Simulation summary

Crystal  Symmetry  System  Functional  d(Cu–Zn) of the most stretched bond at tensile strain ε = 0% [Å]  d(Cu–Zn) of the most stretched bond at tensile strain ε = 1% [Å]  d(Cu–Zn) of the most stretched bond at tensile strain ε = 2.5% [Å]
cubic CuZn  No. 221  in tension along [111], other stresses relaxed  r2SCAN  2.528  2.553  2.591